Simulation summary

crystal, symmetry, system, theory, result
In3Al2P4Sb, "Cm, No. 8", -, DFT-LDA, mean electron effective mass 0.09 m_e
ordered Ge0.5Si0.5O2, "P21/c, No. 14", +1% axial strain in the [001] direction, GGA-PBEsol, mean electron effective mass 0.34 m_e
TiPtPd2Si4, "Pm, No. 6", -3% axial strain in the [010] direction, GGA-PBEsol, lattice constant a 5.603 Å; lattice constant b 3.361 Å; lattice constant c 6.292 Å; density 7.962 g/cm³; mean distance to the nearest neighbour 2.460 Å; shortest distance from Si to its first shell of neighbours 2.424 Å
ordered Al0.5Ga0.5As, "Pm, No. 6", -, GGA-PBEsol, volume 22.8 Å³/atom